Calculated properties

r²SCAN run on SrMg2N2 (space group P4mm), neutral N interstitial, 30-atom cell, from the pure elements finished: formation energy = 0.68 eV
ωB97X run on LiScAs₂O₇ (space group C2), neutral Hᵢ center, 33-site supercell (remark: doubtful) finished: calculated widest gap near the Fermi level = 6.843 eV
GGA-PBEsol run on Ni₈Al intermetallic (space group I4/mmm), (001) surface plane, 7.0-Å-thick slab finished: mean distance to the nearest neighbour = 2.410 Å, distance between the film's outermost nuclei = 5.328 Å, shortest distance between two atoms = 2.398 Å
PET-OMat-S (machine-learned potential) run on Co3Si7 (space group Im-3m), Ga substituting for Si (4-fold site), 1 in 28 finished: substitution energy = -0.22 eV